Crystal  Symmetry  Case  Functional  Remark  E$_{surf}$ [J/m²]
(1 1 0) CaYAuSn surface  F$\bar{4}$3m, cubic  d$_{slab}$ = 5.2 Å  HISS+SOC  doubtful: it includes the strain energy of another functional's geometry  0.65
(1 0 1) Ir$_2$Rh surface  I4/mmm, tetragonal  d$_{slab}$ = 10.5 Å  MS0  doubtful: it includes the strain energy of another functional's geometry  3.06
(1 0 0) W$_7$Ag surface  Cmmm, orthorhombic  d$_{slab}$ = 6.3 Å  HSE06 hybrid DFT  doubtful: it includes the strain energy of another functional's geometry  3.59
Hg2SeTe  Pmn21  (100) surface, 6.7 Å film  DFT-LDA  doubtful: it includes the strain energy of another functional's geometry  0.29
(1 1 0) CsAuC$_2$ surface  P4/mmm, tetragonal  d$_{slab}$ = 16.7 Å  DFT-LDA  doubtful: it includes the strain energy of another functional's geometry  0.16
(1 1 0) RuCuAl$_2$ surface  Fm$\bar{3}$m, cubic  d$_{slab}$ = 4.2 Å  MACE-MPA-0 (machine-learned potential)  -  1.45
(1 1 0) LiTlHgTe$_2$ surface  C2/m, monoclinic  d$_{slab}$ = 8.6 Å  r2SCAN meta-GGA  -  0.25
(1 1 0) HfS surface  I4$_1$md, tetragonal  d$_{slab}$ = 8.3 Å  DFT (PBEsol)  -  1.84
(1 1 0) Ta$_3$WMn$_2$ surface  P4/mmm, tetragonal  d$_{slab}$ = 8.7 Å  SOGGA  doubtful: it includes the strain energy of another functional's geometry  3.25
(1 1 0) MgAgCl$_3$ surface  P2$_1$/m, monoclinic  d$_{slab}$ = 13.1 Å  HSE06 hybrid DFT  doubtful: it includes the strain energy of another functional's geometry  0.18
ScHfRuCo  F-43m  (110) surface, 4.4 Å film  DFT (PBEsol)  -  2.04
(1 0 1) YNi$_2$Zn$_4$ surface  I4/mmm, tetragonal  d$_{slab}$ = 11.7 Å  r2SCAN meta-GGA  -  1.65
(1 1 0) Y$_2$IrNi surface  Fm$\bar{3}$m, cubic  d$_{slab}$ = 11.9 Å  BLYP  doubtful: it includes the strain energy of another functional's geometry  1.04
(0 1 0) Hf$_3$Rh$_2$PdGaAl$_2$ surface  Amm2, orthorhombic  d$_{slab}$ = 18.6 Å  HSE06 hybrid DFT  doubtful: it includes the strain energy of another functional's geometry  2.39
(0 1 0) Y$_6$C$_2$NTe$_3$ surface  C2/m, monoclinic  d$_{slab}$ = 16.9 Å  DFT (PBEsol)  -  1.27
(1 0 0) SrIn$_8$ surface  I4/mmm, tetragonal  d$_{slab}$ = 9.8 Å  r2SCAN meta-GGA  doubtful: the cells may differ in a second way, such as a distortion that only some of them made, so their differences needn't come from the stated change  0.32
(1 0 0) CaAg$_2$SnS$_4$ surface  I$\bar{4}$2m, tetragonal  d$_{slab}$ = 15.3 Å  r2SCAN meta-GGA  -  0.66
(11$\bar{2}$0) HgIn$_4$As$_4$Se surface  R3m, rhombohedral  d$_{slab}$ = 4.3 Å  PET-OMAD-S (machine-learned potential)  -  0.37
(0001) Ag$_3$Te surface  P6$_3$/mmc, hexagonal  d$_{slab}$ = 9.5 Å  r2SCAN+SOC  -  0.62
(1 0 0) CaPtSiGe$_2$ surface  I4mm, tetragonal  d$_{slab}$ = 8.7 Å  r2SCAN meta-GGA  -  0.81
(1 0 1) CuSO$_4$ surface  P$\bar{4}$2c, tetragonal  d$_{slab}$ = 7.9 Å  r2SCAN meta-GGA  doubtful: it includes the strain energy of another functional's geometry  0.10
(1 0 0) LiGdO$_2$ surface  Pnma, orthorhombic  d$_{slab}$ = 11.3 Å  DFT (PBEsol)  -  1.19
(0 0 1) CuBiO$_3$ surface  P2$_1$/c, monoclinic  d$_{slab}$ = 12.6 Å  DFT (PBEsol)  -  0.36
CrTiHfN3  P3m1  (11-20) surface, 9.2 Å film  MACE-MPA-0 (machine-learned potential)  not the ground state  2.19